P21/c monoclinic ZrO₂ with 3.12% Y and 3.12% Gd cation-site substitution and 1.56% compensating O-site vacancies, fully relaxed, single Zr₃₀YGdO₆₃ SQS by r2SCAN+rVV10 => mean Bader charge of Y 2.25 e, mean Bader charge of Zr 2.68 e, mean Bader charge of Gd 2.20 e, mean Bader charge of O -1.35 e